Computed values

orthorhombic O3P4 in Pnma by HSE06+D3 -> volume 17.4 Å³ per atom